Calculated properties

| crystal | space group | system | functional | remark | result |
|---|---|---|---|---|---|
| Hf | P6₃/mmc | growth-type intrinsic stacking fault (I1) on (0001), ε_⊥ = −3% (tension positive), energies as enthalpies at the resulting constant normal stress | LDA on r2SCAN geometries | not checked against measurements | fault energy 224 mJ/m² |
| a-InGaZnO₄ with OH coverage of 6.9 nm⁻² | - | O atom (bonded to C, and to Ga of the surface; accepting an H bond from O) of intact adsorbed hexafluoroacetylacetone (enol), 0.86 nm⁻² coverage | r2SCAN+rVV10 | one small patch, and a learned potential made the glass; the surface is metastable, as it has a lower form; at best metastable, as a reacted form is lower; a bond of the surface opens | bond length O-C 1.33 Å; bond length O-Ga (to the surface) 1.90 Å; hydrogen-bond length from H to its acceptor (accepted from O) 1.81 Å; height above the adsorbate-free surface's top heavy atom 0.6 Å |
| migration of atomic nitrogen out toward the Al-terminated (001) face of θ-phase CuAl₂ | - | subsurface (up to 2.15 Å deep) → surface, most stable site of each, for the weakest-bound N at 9.6 atoms/nm² (7/cell), others still adsorbed | RPBE + harmonic transition-state theory on rescaled rev-vdW-DF2 geometries and vibrations | not checked against measurements; the layer reconstructs the surface, and other reconstructions may be lower; a whole plane shifted sideways, so it may depend on the slab's size; metastable, as a structure with another adatom moved lies lower; a lower route may have been missed | log10 of the rate constant in s⁻¹ (200 °C) 3.3; log10 of the rate constant in s⁻¹ (300 °C) 5.0; log10 of the rate constant in s⁻¹ (400 °C) 6.2 |
| Cp–SiH₃ bond cleavage in adsorbed cyclo[CH(SiH₃)CHCHCHCH] on Si-terminated tetragonal MoSi₂(112) (both fragments adsorbed) | - | - | rev-vdW-DF2 | not checked against measurements; the surface itself rearranges | reaction energy (each species adsorbed separately) -0.11 eV |
| SiHCl₂* → SiHCl* + Cl* on Mo(321) | - | - | RPBE//rev-vdW-DF2 | - | activation barrier from the adsorbed reactant 0.05 eV |
| hydroxylated anatase TiO₂(001) surface with 4.7 terminal OH per square nanometre | - | etch step *Ti + *OH + HF(g) + HF(g) → *Ti-F + HF(g) + H2O(g) (HF turning OH into H2O, with a second HF as the proton's relay), 1.28 nm² slab cell | r2SCAN+rVV10 | not checked against measurements; other bonds change too | reverse barrier (from the adsorbed products) 0.32 eV; overall barrier (largest rise from any state to a later one, desorption included) 0.93 eV |
| gaseous Re2(CO)10 in the saturated vapor over solid Re2(CO)10 | - | molecular solid, space group: C2/c, formula units per primitive cell: 2 | r2SCAN+rVV10//rev-vdW-DF2 | the same calculation in rev-vdW-DF2 missed its lab check on differences between like compounds; melting and decomposition are ignored | mole fraction (at the temperature where the vapor pressure is 1 Torr) 1 |
| interstitial H in amorphous In-Ga-Zn oxide (In:Ga:Zn = 1:3:6) | - | 154-atom sample no. 3 | DFT (r2SCAN) | a learned potential made the glass; not checked against measurements | mean energy over all O sites, relative to the most stable form found (charge +1) 0.76 eV; standard deviation of the energy over all O sites (charge +1) 0.37 eV |
| gaseous P4 | - | name: tetraphosphorus | ωB97M-V//ωB97X-D3(BJ) | not checked against measurements | adiabatic ionization energy 8.94 eV; adiabatic electron affinity 0.09 eV; anion vertical detachment energy 1.28 eV |
| SiO₂/Si₀.₇₅Ge₀.₂₅(001) strained to Si | - | O atom (bonded to 2 Si at 1.60 to 1.64 Å with an angle of 146°; 3.2 Å from the defect's centre; 0.8 Å into the amorphous SiO2 from the interface) at a Si dangling bond (backed by two Si and one Ge, a model of the Pb1 centre) (charge -1; 0.7 Å into the Si0.75Ge0.25 from the interface) in a stack | HSE06 ΔSCF | atoms' shifts narrowly missed their lab check; one small model of the interface; the alloy is an ordered stand-in | core-level O 1s binding-energy shift (relative to the mean line inside the amorphous SiO2 without the defect) -1.39 eV |
| monoclinic ZrO₂ | P2₁/c | Cd incorporated on the Zr sublattice | DFT (r2SCAN) | this charge state isn't settled | Bader charge of the Cd atom (defect charge +1) 1.36 e |
| dried amorphous SiO2, with strained, exposed Si and 1.4 free OH per nm² | - | band of the symmetric Hf-Cl stretch of Cl bonded to Hf (one mode per cell) at the reacting site after the step O-H* + HfCl4 → O-HfCl3* + HCl, 1.5 nm² cell | rev-vdW-DF2 | such values missed their lab check in r2SCAN+rVV10; one small patch, and a learned potential made the glass; the product may have lower forms | harmonic wavenumber 369 cm-1 |
| a free-standing (010) film of 4 cation layers cut from polar orthorhombic (Pca21) HfO2 | - | polar axis c, with 2 H2O taken up on each face per 26 Å² cell | r2SCAN+rVV10 | not checked against measurements | mean cation Bader charge in cation layer 1 (counted from the surface, mean of both faces) 2.66 e; mean cation Bader charge in cation layer 2 (counted from the surface, mean of both faces) 2.66 e |
| gas-phase dissociation AlMe(O2CH) → AlMe + O2CH | - | - | CCSD(T)//ωB97X-D3(BJ) | not checked against measurements | bond dissociation energy at 0 K 4.29 eV |
| the gas-phase dissociation Ti(OMe)2 → Ti(OMe) + OCH3 | - | - | ωB97M-V//ωB97X-D3(BJ) | not checked against measurements; unsure, as CCSD(T) disagrees; a ground state's spin is unsure | bond dissociation energy at 0 K 4.88 eV |
| gaseous GaMeBr2 | - | name: dibromo(methyl)gallium | binary-encounter-Bethe (BEB) theory on Hartree-Fock orbitals with an ωB97M-V threshold | not checked against measurements | total electron-impact ionization cross section at 100 eV 12.9 Å²; total electron-impact ionization cross section at 200 eV 9.96 Å²; total electron-impact ionization cross section at 500 eV 5.85 Å²; total electron-impact ionization cross section at 1000 eV 3.58 Å² |
| Te + Xe system (two neutral atoms in free space) | - | unrestricted formalism, lowest electronic state obtained | scalar-relativistic r2SCAN | - | net number of unpaired spins (3 Å apart) 2; net number of unpaired spins (3.25 Å apart) 2; net number of unpaired spins (3.5 Å apart) 2; net number of unpaired spins (3.75 Å apart) 2 |
| GaN | - | F–H defect pair (F_N–Hᵢ), net charge +1 e | DFT (r2SCAN) | such values missed their lab check | initial-state N 1s binding-energy shift from the perfect crystal (one atom 3.4 Å from the defect's centre) 0.39 eV; initial-state N 1s binding-energy shift from the perfect crystal (one atom 3.5 Å from the defect's centre, the lower in value of 2 sorts there) 0.32 eV; initial-state N 1s binding-energy shift from the perfect crystal (one atom 3.5 Å from the defect's centre, the higher in value of 2 sorts there) 0.49 eV |
| the third transition state in the aqueous cleavage of the Si-N bond of Si(NHSiH3)(NH2)2-NH2 (a cluster model of silicon nitride) by H3PO4 | - | 3 further explicit waters, etchant at 1 mol/L, associative path; at this point: H transfer | B3LYP-D4/C-PCM | - | Si-N distance (bond to the leaving group) 1.983 Å; magnitude of the imaginary frequency 774 cm-1 |
| alpha-quartz GeO₂ | - | B incorporated on the Ge sublattice, charge 0, spin 1/2, about C1 symmetry, nucleus: O with 1 Ge at 1.78 Å, with the most spin | DD-PBE0 on HSE06 geometries | - | isotropic ¹⁷O hyperfine coupling a -43.2 MHz; axial ¹⁷O hyperfine coupling b (A∥ = a + 2b) -139 MHz; quadrupole coupling eQVzz/h of ¹⁷O -15.2 MHz; net spin on the atom (in its Voronoi cell) 0.969 electrons |
| one W atom filling a single Si vacancy in the top atomic layer of the Si-terminated (110) facet of Mo₃Si | - | - | RPBE on rescaled rev-vdW-DF2 geometries | the same calculation in rev-vdW-DF2 missed its lab check on pure metals | substitution energy (W taken from solid W, Si returned to solid Si) 3.03 eV; segregation energy (from the like site 3.2 Å deep, negative if this site is favored) 0.99 eV |
| bare Ru(0001) | - | reaction MoCl5 → MoCl4* + Cl* at a full inhibitor layer of butanal (bound by butanal → C4H7O* + ½ H2; 3.8 per nm²), 1.57 nm² cell, gas at 10 Pa | transition-state theory on optB88-vdW//r2SCAN+rVV10 | not checked against measurements; a higher saddle may lie on the way; from a constrained structure, not a true saddle; the adsorbed precursor is ionized, so this holds only at about one per cell; the inhibitors move aside, over an unknown barrier; the product can fall back, so it assumes a further step that takes 1 s; the top may be a constrained point on the way into the layer; with estimated vibrations | log10 of the net rate per site in s⁻¹, ignoring competing reactions (250 °C) 4.1; log10 of the net rate per site in s⁻¹, ignoring competing reactions (400 °C) 0.6; log10 of the net rate per site in s⁻¹, ignoring competing reactions (550 °C) -2.0 |
| near-interface O dangling bond back-bonded to two Hf for amorphous HfO₂ on monolayer MoS₂ | - | in the amorphous HfO₂, 1.2 Å away from interface 1 | TASK | one site in one model; the same calculation in HSE06 missed its lab check | transition level above valence band of monolayer MoS2 (0/-1) 0.15 eV |
| Ir(111), with a quarter layer of O in fcc hollows (2×2) | - | removal of one surface atom as Ir(g), 1.02 nm² cell | r2SCAN+rVV10 | not checked against measurements; an upper bound | removal energy (at the easiest site found, with any ligands taken from the surface) 8.62 eV |